Simulation summary

(benzene)(1,3-cyclohexadiene)ruthenium adsorbed on bare β-Mo2N(001), undissociated, 0.69 molecules/nm² by rev-vdW-DF2 (remark: partly dissociated, with a bond stretched by over 18%; the surface is metastable, as it has a lower form) → d_min(Ru_ads-Mo_surf) 2.69 Å